First-principles data

Within PET-OMAD-S (machine-learned potential), Li2ZrMoO6 [R3] is found to have a stiffness matrix element C44 of 66.13 GPa, a Poisson's ratio (Voigt–Reuss–Hill average) of 0.235, a polycrystalline longitudinal sound velocity of 6.350 km/s, a polycrystalline transverse sound velocity of 3.739 km/s and a Debye characteristic temperature from elastic data of 561.0 K. Within PBE+D3(BJ), triclinic Hf₃Se₂S₄ [P1̄] is found to have a mean atomic volume of 22.5 Å3/atom. Within PET-OMat-S (machine-learned potential), tetragonal Pt₂CuIn [P4/mmm] (-1% uniaxial strain along [100]) is found to have a mean atomic volume of 15.8 Å3/atom. rhombohedral PbCdS₂ [R3̄m] was studied in DFT-PBEsol, where its mean atomic volume equals 22.6 Å3/atom. tetragonal ordered GaP₀.₂As₀.₈ [I4̄m2] was studied in DFT-PBEsol, where its mean atomic volume equals 22.1 Å3/atom. monoclinic Cr₃Ru₃P₂ [Pm] (on the lattice of Mo3Ru3P2) was studied in DFT-PBE (remark: doubtful), where its calculated VBM–CBM gap equals 0.00 eV. Within SevenNet-0 (machine-learned potential), orthorhombic Ga₂AlNP₂ [Imm2] (at 20 GPa) is found to have a lowest zone-center optical phonon frequency (negative if imaginary) of 80.97 cm-1. Within DFT-PBE, wurtzite aluminum nitride [P6₃mc] is found to have a calculated VBM–CBM gap of 4.37 eV. When it is measured, the band gap is 6.2 eV (wurtzite, 300 K, direct). Within EAM (force field), orthorhombic TiWAl₂ [Pmmm] is found to have a compression modulus of 116 GPa. Within DFT-PBEsol, GaIn6P7 [R3m] (-0.8% biaxial strain in the (0001) plane) is found to have a mean atomic volume of 24.4 Å3/atom. L12 AuAg₃ [Pm3̄m] was studied in DFT-PBEsol, where its volumetric mass density equals 12.96 g/cm3, its average nearest-neighbor distance ⟨d_NN⟩ equals 2.868 Å, its lattice parameter a equals 4.056 Å and its Ag-site bond length averaged over the 12 nearest neighbours equals 2.868 Å. Within BLYP, cubic TiSiO₄ (titanium orthosilicate) [F4̄3m] (at 6 GPa) is found to have a mean atomic volume of 20.4 Å3/atom. In2GaAlO6 [R3] was studied in MACE-MPA-0+D3(BJ) (machine-learned potential) (remark: without LO-TO splitting), where its highest-frequency Γ mode without LO–TO splitting equals 649 cm-1. orthorhombic GeSi₅ [Imm2] (+1% uniaxial strain along [001]) was studied in DFT-PBEsol (remark: without LO-TO splitting), where its highest-frequency Γ mode without LO–TO splitting equals 497 cm-1. Within DFT-PBE, B2 MnZn [Pm3̄m] is found to have a compression modulus of 97 GPa. hexagonal Fe₃N (triiron nitride) [P6₃22] was studied in RPBE (remark: doubtful: it includes the strain energy of another functional's geometry), where its formation energy from the elements equals 0.02 eV per atom. Ga5AlN6 [Cm] (+1.5% biaxial strain in the (100) plane) was studied in HSE06@PBE, where its calculated VBM–CBM gap equals 3.02 eV. Rb2GeSe3 [C2/m] was studied in DFT-PBEsol, where its smallest first-neighbour distance of germanium equals 2.308 Å and its distance from Ge to its farthest first-shell neighbor equals 2.441 Å. Within DFT-PBEsol, NdIrGe3 [I4mm] is found to have a density of states N(E) averaged over approximately E_F ± 0.2 eV of 1.181 states/eV per atom, a spin polarization around the Fermi energy of 76.56 % and a maximum local spin moment of 3.066 μ_B. rhombohedral CsSr₄ [R3̄m] was studied in DFT-r2SCAN, where its calculated VBM–CBM gap equals 0.00 eV. Within DFT-r2SCAN, hexagonal HfRhGe [P6̄2m] (-3% biaxial strain in the (0001) plane) is found to have a mean atomic volume of 15.8 Å3/atom. Within DFT-PBEsol, monoclinic ordered GeS₀.₅Te₀.₅ [Cm] (-1.2% uniaxial strain along [100]) is found to have an energy relative to the unstrained structure of 0.562 meV atom⁻¹ and a uniaxial tensile stress (negative in compression) of -0.618 GPa. Within DFT-PBE, hexagonal CaCrSi [P6₃/mmc] is found to have a mean atomic volume of 21.7 Å3/atom. hexagonal CdS (cadmium sulfide) [P6₃mc] (at 1.5 GPa) was studied in HSE06@PBE, where its calculated smallest direct gap equals 2.010 eV. In the lab, CdS (zincblende, F-43m) at ambient pressure shows a band gap of 2.4 eV (300 K, direct).